r²SCAN+rVV10 predicts that the reaction N-H* + Al2Me6 → N-Al2Me5* + CH4 (first ligand exchange) on NH$_{2}$/NH-terminated β-Si$_{3}$N$_{4}$(0001) (6.0 and 6.0 nm⁻², respectively) (slab area 1.50 nm² per cell) (remark: this method missed its lab check on barriers; a lower path may exist) has an activation energy from the adsorbed state of 1.38 eV, a transition-state energy relative to the separated reactants of 0.26 eV and a reverse energy barrier from the product state before desorption of 1.13 eV.
HSE06 on r²SCAN+rVV10 geometries predicts that (Y, W)-codoped t-HfO$_{2}$ (P42/nmc) with dopants on 6.25% and 3.12% of cation sites, respectively (cell and ions relaxed to zero stress, single Hf$_{29}$Y$_{2}$WO$_{64}$ SQS cell) (remark: the same calculation in r2SCAN+rVV10 missed its lab check) has an energy above the polar orthorhombic phase (Pca2_1) of 43.7 meV per formula unit.
binary-encounter-Bethe (BEB) theory on G0W0 levels//ωB97X-D3(BJ) predicts that gaseous BHMe (name: hydrido(methyl)boron) (remark: this method missed its lab check) has a maximum total EI cross section of 5.86 Å².
DFT-HSE06 gives Co on Y's site in cubic Y2O3 (Ia-3) (in its lowest form at each charge) (remark: not checked against measurements) an acceptor ionization energy (0/-) of 2.11 eV, a ∂(ε(0/-1) − E$_{VBM}$)/∂P of 43 meV/GPa and a rate of change with pressure of E$_{C}$ − E$_{T}$ for the (0/-1) level of -14 meV/GPa.